First-principles data

FePd3 (space group Pm-3m), on the lattice of FeCo3 | PET-OMat-S (machine-learned potential) | VRH shear modulus G 187.8 GPa | Young's modulus (Voigt–Reuss–Hill average) 514.6 GPa | C11 791.3 GPa | C12 595.9 GPa | C44 290.2 GPa | Poisson's ratio (Voigt–Reuss–Hill average) 0.370
RuNiBi2 (space group P-3m1) | DFT (PBE) | computed band-gap energy 0.00 eV
Ti2VWSi8 (space group C222), (001) plane strained biaxially by -2% | DFT (PBE) | computed band-gap energy 0.00 eV
NaLiTaNbSe6 (space group R3) | MACE-MPA-0+D3(BJ) (machine-learned potential) | C11 63.60 GPa | C12 32.82 GPa | C13 33.51 GPa | C33 75.84 GPa | C44 0.72 GPa
FeMoSi2 (space group P2_1), strained +4.5% in shear between [010] and [100] | DFT (PBEsol) | mean density of states in a window of roughly ±0.2 eV centred on EF 0.787 states/eV per atom | electron spin polarization in an energy window around EF 2.31 % | maximum local spin moment 0.294 μB | energy relative to the unstrained structure 8.945 meV atom⁻¹ | shear component of the stress tensor 4.985 GPa
Cu3AsSe4 (space group I-42m) | vdW-DF-C09 | average volume per atom 22.1 Å^3/atom
Pb3ZrSn2O9 (space group Pmm2) | DFT (PBE) | mass per unit volume 8.346 g/cm³ | ⟨dNN⟩ 2.154 Å | length of lattice vector a 4.151 Å | unit-cell parameter b 12.40 Å | c 4.231 Å | mean distance between the tin site and the 5 closest atoms 2.071 Å
Hf2NbTiSi4 (space group Pm) | rev-vdW-DF2 | mean density of states in a window of roughly ±0.2 eV centred on EF 0.419 states/eV per atom